DFT results

formula & symmetry & case & theory & result \\
\hline
C$_{6}$H$_{14}$Se$_{5}$ & C2, no. 5 & at 3 GPa & DSH & calculated E$_{g}$^dir 5.090 eV \\
C4Br2F6Te & C2/c & - & SevenNet-0+D3(BJ) (machine-learned potential) & lowest zone-center optical phonon frequency (negative if imaginary) -34.60 cm^-1 \\